Compound, Symmetry, Case, Theory, Remark, Result
PtS, No. 131, -3% biaxial strain parallel to (001), GFN1-xTB (tight binding), doubtful: it relaxed to a cell whose proportions differ from the given one's by over 8%, "energy relative to the unstrained cell 9.081 meV/atom; mean in-plane stress, positive in tension -2.379 GPa"
rock-salt LuS, Fm-3m, -0.75% biaxial strain in the (001) plane, PET-OMat-S (machine-learned potential), -, "energy relative to the unstrained cell 1.791 meV/atom; mean in-plane stress, positive in tension -2.025 GPa"
Al2InP2As, No. 119, -1.5% biaxial strain parallel to (001), PBEsol, -, "energy relative to the unstrained cell 3.551 meV/atom; mean in-plane stress, positive in tension -1.679 GPa"
antifluorite Li2O, -, [001]–[110] shear strain: +1.5%, WC, -, energy relative to the unstrained cell 0.295 meV/atom; shear stress 0.756 GPa
zinc-blende AlSb, -, +4.5% biaxial strain parallel to (001), PBE+SOC, -, "energy relative to the unstrained cell 27.18 meV/atom; mean in-plane stress, positive in tension 3.061 GPa"
V, No. 229, +1% biaxial strain parallel to (001), PET-MAD-S 1.6 (machine-learned potential), -, "energy relative to the unstrained cell 1.465 meV/atom; mean in-plane stress, positive in tension 1.760 GPa"
AuK3O, No. 221, -1% biaxial strain parallel to (001), r2SCAN, -, "energy relative to the unstrained cell 1.221 meV/atom; mean in-plane stress, positive in tension -0.577 GPa"
BaCO3, No. 160, uniaxial strain ∥ [0001]: +1.5%, MACE-MPA-0 (machine-learned potential), -, "energy relative to the unstrained cell 0.408 meV/atom; uniaxial stress, positive in tension 0.548 GPa"